At the MACE-MPA-0 (machine-learned potential) level, AuCuGa2O4 (P-6m2) (at 16 GPa) (remark: without LO-TO splitting) shows a highest zone-center phonon frequency of 726 cm-1.